monoclinic SrGeO3(10-1) with a cubic PbSe(111) overlayer was studied in r²SCAN+rVV10, where its ideal work of separation (W_sep) equals 0.42 J/m², its shortest interatomic distance across the interface equals 2.42 Å and its interface dipole equals -0.27 eV.